ordered AlAs₀.₅Sb₀.₅ (Cm, No. 8) was studied in PBE+D4, where its bulk modulus B_0 equals 62 GPa. Within DFT-PBEsol, ordered Mg₀.₅Zn₀.₅Ga₂O₄ (F4̄3m, No. 216) is found to have a longitudinal sound speed in the polycrystalline material of 7.133 km/s, a v_t (polycrystal) of 3.750 km/s and an elastic Debye temperature θ_D of 571.5 K. A neutral Sb vacancy in Ti3W3Sb2 (R32) (32-atom cell, from the pure elements) was studied in DFT-r2SCAN (remark: doubtful: it includes the strain energy of another functional's geometry), where its E_form equals 4.4 eV. The V_Si⁰ defect in willemite-II Si₃N₄ (28-atom simulation cell, Si-rich chemical potentials) was studied in DFT-r2SCAN (remark: doubtful: it includes the strain energy of another functional's geometry), where its E_form equals 10.4 eV. Y₄Sb₂S₃ (P6̄m2, No. 187) was studied in DFT-PBEsol, where its computed band gap E_g equals 0.0 eV. Within PBE+D3(BJ), the V_S⁰ defect (3-fold site) in Sb₂S₃ (R3̄m, No. 166) (35-site supercell) is found to have an avg. 1NN radial relaxation around the defect (+ outward, − inward) of -0.128 Å and a largest displacement magnitude among host-lattice atoms of 0.149 Å. Within SCAN, the (110) surface of chalcopyrite AgGaS₂ (slab thickness = 8.2 Å) is found to have an electron affinity of 4.1 eV. Within DFT-r2SCAN, the V_La⁰ defect in ordered LaMg₀.₇₅Zn₀.₂₅ (Im3̄m, No. 229) (vs. pure elements, 32 atoms/cell) is found to have an E_form of 2.0 eV. Within PBE+D3(BJ), a 2D form of ordered InTe₀.₅Se₀.₅ (Cm, No. 8) (1-layer) (remark: doubtful) is found to have an ionization potential of 5.6 eV. A slab model of the (110) surface of KCl (around 9 Å in thickness) was studied in DFT-r2SCAN, where its electron affinity equals 0.9 eV. The (11-20) surface of ZnGeN2 (P3m1) (4.8 Å film) was studied in DFT-PBE, where its average distance from each atom to its closest neighbor equals 1.860 Å, its geometric slab thickness excluding atomic radii equals 3.474 Å and its shortest interatomic contact equals 1.772 Å. A (001) film of KF (about 14 Å thick) was studied in DFT (LDA), where its computed band gap E_g equals 5.3 eV. Li₄Mg₂PbSn (R3̄m, No. 166) was studied in DFT-PBE, where its lattice parameter along the a axis equals 4.769 Å and its cell length c equals 23.38 Å. A neutral Al-on-Ga antisite (site 2 of 3) in In2Ga3AlN6 (Cm) (36-atom cell) was studied in optB88-vdW, where its computed largest eigenvalue gap in the neighborhood of the Fermi level equals 1.079 eV and its computed energy separation between the highest filled and lowest empty states equals 1.079 eV. Within DFT-PBEsol, the (110) surface of Se (Pbam, No. 55) (slab thickness = 14.5 Å) (remark: doubtful: differences from other cells or methods may come from unequal k-meshes, smearings or other settings) is found to have an average distance from each atom to its closest neighbor of 2.406 Å, a geometric slab thickness excluding atomic radii of 13.40 Å and a shortest interatomic contact of 2.375 Å. The (001) surface of monteponite (CdO) (slab thickness = 9.4 Å) was studied in DFT (LDA) (remark: doubtful: it includes the strain energy of another functional's geometry), where its surface energy equals 0.9 J/m^2. Experimentally, CdO (Fm-3m) has a mean surface energy of 0.5 J/m² (rough surface enthalpy from heat of dissolution of powder, heat of solution calorimetry). Within RPBE, the (100) surface of Si₃GeSn₂ (Imm2, No. 44) (4.2 Å thick hydrogen-passivated film) is found to have an ionization potential of 4.8 eV. ZnO (P4₂/mnm, No. 136) (biaxially strained by +3% in the (001) plane) was studied in DFT-PBEsol, where its computed largest eigenvalue gap in the neighborhood of the Fermi level equals 0.563 eV and its computed energy separation between the highest filled and lowest empty states equals 0.563 eV. In experiments on unstrained ZnO (P63mc), the band gap is 3.3 eV (298 K). Within DFT-r2SCAN, a neutral As vacancy (site 2 of 5) in Ga3Al3As5Sb (P1) (24-atom cell, from the pure elements) (remark: doubtful) is found to have an E_form of 3.9 eV. Within DFT-PBEsol, Ni₃Cl₅Br (Cm, No. 8) is found to have a computed band gap E_g of 0.7 eV. The Oᵢ⁰ defect in ordered Zr₀.₂₅Ti₀.₇₅O₂ (Cm, No. 8) (vs. pure elements, 36 atoms/cell) was studied in r2SCAN+rVV10 (remark: doubtful: it includes the strain energy of another functional's geometry), where its E_form equals 0.9 eV. Within PBE0@PBE, Ga₅AlN₆ (P31m, No. 157) is found to have a computed min. direct gap of 3.996 eV. Within DFT-PBEsol, Na₃Cl₂Br (I4/mmm, No. 139) is found to have a computed min. direct gap of 4.562 eV. Within rev-vdW-DF2, Ge2Sb4S3Te5 (Pm) is found to have a lattice parameter along the a axis of 6.988 Å, a unit-cell edge length b of 4.128 Å, a cell length c of 14.04 Å, a volumetric mass density of 5.726 g/cm^3, an average distance from each atom to its closest neighbor of 2.787 Å and a conventional unit cell angle β of 102.0 deg.